Simulation summary

NH$_2$ on Ru/Si-terminated RuSi(110) (CsCl type) with 10.3 Si/nm² precoverage, supercell area of 0.97 nm²; optB88-vdW//rev-vdW-DF2 (remark: the same calculation in rev-vdW-DF2 missed its lab check on clean surfaces); E$_{form}$ using NH$_3$ gas and H$_2$ gas as references: -0.71 eV; adsorption energy penalty vs. the clean surface (positive = weaker binding): -0.36 eV